Calculated properties

Q: What does PBEsol give for the (001) surface of BaAg2HfSe4 (I222) (12.7 Å film)?
A: The ionization energy is 5.03 eV.

Q: What does HSE06 give for a neutral missing selenium atom (4-fold site) in a sheet of ScSe2 (supercell size: 36 atoms)?
A: The ionization energy is 6.49 eV.